Simulation summary

compound & space group & case & method & mean atomic volume [Å^3/atom] \\
\hline
Ru2MoW & P4/mmm, tetragonal & - & r2SCAN & 15 \\
InAuMg2Se4 & Cm, monoclinic & - & PET-MAD-S 1.6 (machine-learned potential) & 27 \\
Sc4Ba3O9 & R-3, rhombohedral & - & rigid-ion Morse (force field) & 15 \\
Ga2Ni2MgLa & P-3m1, trigonal & at a pressure of 9 GPa & PET-OMat-S (machine-learned potential) & 17 \\
InPtCu2 & I4/mmm, tetragonal & - & r2SCAN & 15 \\
YGe & P21/m, monoclinic & - & PBEsol & 22 \\
Nb4C3N & Cmmm & - & TM & 11 \\
In2B2AsSb3 & P-4m2, tetragonal & - & r2SCAN & 24 \\
Sc2MgGeO6 & P-3m1, trigonal & ε_biax = -1.6% in the (0001) plane & SevenNet-l3i5 (machine-learned potential) & 13 \\
MgCa5Se6 & Cm, monoclinic & - & r2SCAN & 34 \\
GaV5 & P2/m, monoclinic & - & PBEsol & 13 \\
Ra2SeF2 & I4/mmm, tetragonal & - & r2SCAN & 27 \\
CuAg2SbS4 & I-4, tetragonal & - & PET-OMAD-S (machine-learned potential) & 22 \\
BiSO & I4/mmm, tetragonal & - & r2SCAN+D4 & 19 \\
BiNiIn & F-43m, cubic & - & HSE06 & 22 \\
cubic dicalcium stannide & Fm-3m, cubic & +1% axial strain in the [001] direction & BLYP+D3 & 35 \\